According to HSE06, Co on Ge's site in diamond-cubic Ge in Fd-3m (at the measured lattice, charge -2, spin 3/2, about Td symmetry, nucleus: Ge with 4 Ge at 2.45 to 2.46 Å, 8.01 Å from the atom with the most spin, mean of 12 alike) (remark: the isotropic part lacks core polarization) has a principal ⁷³Ge hyperfine value (smallest in size) of -1.21 MHz, a principal ⁷³Ge hyperfine value (middle in size) of -1.22 MHz and a principal ⁷³Ge hyperfine value (largest in size) of -1.43 MHz.